First-principles data

r2SCAN predicts that CeScGe [I4/mmm] has an avg. Bader charge (Ce) of 1.17 e, an avg. Bader charge (Sc) of 0.99 e and an avg. Bader charge (Ge) of -2.16 e. r2SCAN predicts that GaLa2Ge3 [#69] has a CIELAB lightness L* of 78, a color coordinate a* of 0.00, a CIELAB b* (+ yellow, − blue) of 5 and a C* of 5. r2SCAN gives ErCoSi2 [Cmcm] a shear modulus of 64.6 GPa, a Young's modulus E of 168 GPa, a Poisson coefficient of 0.30, a density of 7.45 g/cm³, a bulk modulus (K) of 136 GPa and a universal anisotropy factor AU of 0.21. r²SCAN with spin–orbit coupling gives uklonskovite (NaMg(SO4)F·2H2O) a valence-band spin splitting of 0.00 meV, a valence-band spin-splitting coefficient α of 0.00 eV Å, a conduction-electron spin splitting of 0.00 meV and a linear spin-splitting coefficient of the conduction band of 0.00 eV Å.